r2SCAN meta-GGA run on orthorhombic LuCuO3 (Pbcm, orthorhombic), +1.5% shear deformation between [010] and [001] finished: hole conductivity effective mass (directional harmonic mean) = 1.143 m0, median optical transition energy = 2.826 eV, elastic strain energy = 0.538 meV/atom, shear stress = 0.979 GPa
DFT-LDA run on orthorhombic YInPt2O7 (Imma, orthorhombic) finished: hole conductivity effective mass (directional harmonic mean) = 1.459 m0
GGA-PBEsol run on monoclinic Ag2VPO6 (C2/m, monoclinic) (remark: doubtful) finished: hole conductivity effective mass (directional harmonic mean) = 2.830 m0
GGA-PBEsol run on tetragonal KLaSn2O6 (I-42m, tetragonal) (remark: doubtful) finished: hole conductivity effective mass (directional harmonic mean) = 1.382 m0